AlAsSiS (No. 156) (+1% biaxial strain in the (0001) plane) was studied in LAK, where its computed band-gap energy equals 1.75 eV.